DFT results

Calculations on lithium- and indium-codoped wurtzite ZnO, with 16.7% and 16.7% of cation sites occupied, respectively (cell and ions relaxed to zero stress, single Zn₃₂Li₈In₈O₄₈ SQS cell) with DFT-LDA (remark: the same calculation in r2SCAN+rVV10 missed its lab check; the gap is narrow, which makes responses unsure) yield an ε∞ (E ⊥ c) of 5.42 and an ion-clamped dielectric constant parallel to c of 5.60.
Calculations on calcium- and hafnium-codoped wurtzite AlN, with 16.7% and 16.7% of cation sites occupied, respectively ((0001) thin film under +2% biaxial strain, one quasirandom Al₃₂Ca₈Hf₈N₄₈ supercell) with r²SCAN (remark: the same calculation in r2SCAN+rVV10 missed its lab check) yield an ε∞ (E ⊥ c) of 4.95 and an ion-clamped dielectric constant parallel to c of 5.13.
With r²SCAN, we obtain for zinc- and tantalum-codoped wurtzite AlN, with 25% and 12.5% of cation sites occupied, respectively (cell and ions relaxed to zero stress, single Al₃₀Zn₁₂Ta₆N₄₈ SQS cell) (remark: the same calculation in r2SCAN+rVV10 missed its lab check) an ε∞ (E ⊥ c) of 5.15 and an ion-clamped dielectric constant parallel to c of 5.55.
With DFT-LDA, we obtain for strontium- and zirconium-codoped wurtzite AlN, with 4.17% and 4.17% of cation sites occupied, respectively (cell and ions relaxed to zero stress, single Al₄₄Sr₂Zr₂N₄₈ SQS cell) (remark: the same calculation in r2SCAN+rVV10 missed its lab check) an ε∞ (E ⊥ c) of 4.80 and an ion-clamped dielectric constant parallel to c of 5.01.
Calculations on La-doped wurtzite Al₀.₆₇Sc₀.₃₃N with La on 12.5% of cation sites (cell and ions relaxed to zero stress, single Al₂₆Sc₁₆La₆N₄₈ SQS cell) with GGA-PBEsol (remark: the same calculation in r2SCAN+rVV10 missed its lab check) yield an ε∞ (E ⊥ c) of 6.17 and an ion-clamped dielectric constant parallel to c of 6.38.
With GGA-PBEsol, we obtain for wurtzite ZnO with Ca on 8.33% of the cation sites ((0001) film at +2% biaxial strain, one quasi-random Zn44Ca4O48 cell) (remark: the same calculation in r2SCAN+rVV10 missed its lab check) an ε∞ (E ⊥ c) of 4.91 and an ion-clamped dielectric constant parallel to c of 4.93.
With GGA-PBEsol, we obtain for wurtzite AlN with Mg on 25% of the cation sites and Ta on 12.5% of the cation sites ((0001) film at -2% biaxial strain, one quasi-random Al30Mg12Ta6N48 cell) (remark: the same calculation in r2SCAN+rVV10 missed its lab check) an ε∞ (E ⊥ c) of 5.19 and an ion-clamped dielectric constant parallel to c of 5.60.
Calculations on Nd-doped wurtzite AlN with Nd on 4.17% of cation sites (cell and ions relaxed to zero stress, single Al₄₆Nd₂N₄₈ SQS cell) with r²SCAN (remark: the same calculation in r2SCAN+rVV10 missed its lab check) yield an ε∞ (E ⊥ c) of 4.40 and an ion-clamped dielectric constant parallel to c of 4.55.
With GGA-PBEsol, we obtain for beryllium- and germanium-codoped wurtzite AlN, with 12.5% and 12.5% of cation sites occupied, respectively (cell and ions relaxed to zero stress, single Al₃₆Be₆Ge₆N₄₈ SQS cell) (remark: the same calculation in r2SCAN+rVV10 missed its lab check) an ε∞ (E ⊥ c) of 4.80 and an ion-clamped dielectric constant parallel to c of 5.06.
Calculations on Sc-doped wurtzite AlN with Sc on 16.7% of cation sites ((0001) thin film under -1% biaxial strain, one quasirandom Al₄₀Sc₈N₄₈ supercell) with DFT-LDA (remark: the same calculation in r2SCAN+rVV10 missed its lab check) yield an ε∞ (E ⊥ c) of 4.90 and an ion-clamped dielectric constant parallel to c of 5.15.
With DFT-LDA, we obtain for beryllium- and zirconium-codoped wurtzite AlN, with 16.7% and 16.7% of cation sites occupied, respectively (cell and ions relaxed to zero stress, single Al₃₂Be₈Zr₈N₄₈ SQS cell) (remark: the same calculation in r2SCAN+rVV10 missed its lab check) an ε∞ (E ⊥ c) of 5.48 and an ion-clamped dielectric constant parallel to c of 5.71.
Calculations on zirconium-doped wurtzite Al₀.₇₅Sc₀.₂₅N (6.25% of the cation sites) with 2.08% compensating cation vacancies ((0001) thin film under 0% biaxial strain, one quasirandom Al₃₂Sc₁₂Zr₃N₄₈ supercell) with DFT-LDA (remark: the same calculation in r2SCAN+rVV10 missed its lab check) yield an ε∞ (E ⊥ c) of 5.44 and an ion-clamped dielectric constant parallel to c of 5.81.
With DFT-LDA, we obtain for wurtzite AlN with Yb on 8.33% of the cation sites (stress-free, one quasi-random Al44Yb4N48 cell) (remark: the same calculation in r2SCAN+rVV10 missed its lab check) an ε∞ (E ⊥ c) of 4.71 and an ion-clamped dielectric constant parallel to c of 4.92.
With r2SCAN+rVV10, we obtain for hafnium-doped wurtzite AlN (6.25% of the cation sites) with 2.08% compensating cation vacancies ((0001) thin film under -3% biaxial strain, one quasirandom Al₄₄Hf₃N₄₈ supercell) (remark: this method missed its lab check) an ε∞ (E ⊥ c) of 4.36 and an ion-clamped dielectric constant parallel to c of 4.61.
Calculations on magnesium- and tin-codoped wurtzite GaN, with 4.17% and 4.17% of cation sites occupied, respectively (cell and ions relaxed to zero stress, single Ga₄₄Mg₂Sn₂N₄₈ SQS cell) with GGA-PBEsol (remark: the same calculation in r2SCAN+rVV10 missed its lab check) yield an ε∞ (E ⊥ c) of 5.94 and an ion-clamped dielectric constant parallel to c of 6.13.
Calculations on hafnium-doped wurtzite Al₀.₇₅Sc₀.₂₅N (6.25% of the cation sites) with 2.08% compensating cation vacancies ((0001) thin film under -2% biaxial strain, one quasirandom Al₃₂Sc₁₂Hf₃N₄₈ supercell) with DFT-LDA (remark: the same calculation in r2SCAN+rVV10 missed its lab check) yield an ε∞ (E ⊥ c) of 5.37 and an ion-clamped dielectric constant parallel to c of 5.70.
With GGA-PBEsol, we obtain for Lu-doped wurtzite AlN with Lu on 8.33% of cation sites ((0001) thin film under +1% biaxial strain, one quasirandom Al₄₄Lu₄N₄₈ supercell) (remark: the same calculation in r2SCAN+rVV10 missed its lab check) an ε∞ (E ⊥ c) of 4.82 and an ion-clamped dielectric constant parallel to c of 5.04.
With r²SCAN, we obtain for Ga-doped wurtzite Al₀.₇₅Sc₀.₂₅N with Ga on 8.33% of cation sites ((0001) thin film under -3% biaxial strain, one quasirandom Al₃₂Sc₁₂Ga₄N₄₈ supercell) (remark: the same calculation in r2SCAN+rVV10 missed its lab check) an ε∞ (E ⊥ c) of 4.84 and an ion-clamped dielectric constant parallel to c of 5.04.
Calculations on wz-AlN:Y (25 at.% of cations) with Y in unbroken [0001] columns (Al₃₆Y₁₂N₄₈ periodic cell, no epitaxial constraint, relaxed lattice) with GGA-PBEsol (remark: the same calculation in r2SCAN+rVV10 missed its lab check) yield an ε∞ (E ⊥ c) of 5.47 and an ion-clamped dielectric constant parallel to c of 5.43.
With DFT-LDA, we obtain for Be-doped wurtzite ZnO with Be on 8.33% of cation sites ((0001) thin film under -1% biaxial strain, one quasirandom Zn₄₄Be₄O₄₈ supercell) (remark: the same calculation in r2SCAN+rVV10 missed its lab check) an ε∞ (E ⊥ c) of 4.65 and an ion-clamped dielectric constant parallel to c of 4.78.
With r²SCAN, we obtain for In-doped wurtzite AlN with In on 16.7% of cation sites (cell and ions relaxed to zero stress, single Al₄₀In₈N₄₈ SQS cell) (remark: the same calculation in r2SCAN+rVV10 missed its lab check) an ε∞ (E ⊥ c) of 4.57 and an ion-clamped dielectric constant parallel to c of 4.77.
Calculations on wurtzite AlN with B on 8.33% of the cation sites ((0001) film at 0% biaxial strain, one quasi-random Al44B4N48 cell) with DFT-LDA (remark: the same calculation in r2SCAN+rVV10 missed its lab check) yield an ε∞ (E ⊥ c) of 4.53 and an ion-clamped dielectric constant parallel to c of 4.74.
Calculations on La-doped wurtzite Al₀.₆₇Sc₀.₃₃N with La on 16.7% of cation sites ((0001) thin film under +1% biaxial strain, one quasirandom Al₂₄Sc₁₆La₈N₄₈ supercell) with r2SCAN+rVV10 (remark: this method missed its lab check) yield an ε∞ (E ⊥ c) of 5.84 and an ion-clamped dielectric constant parallel to c of 5.97.
With r²SCAN, we obtain for wurtzite AlN with Sc on 45.8% of the cation sites (stress-free, one quasi-random Al26Sc22N48 cell) (remark: the same calculation in r2SCAN+rVV10 missed its lab check) an ε∞ (E ⊥ c) of 5.22 and an ion-clamped dielectric constant parallel to c of 5.50.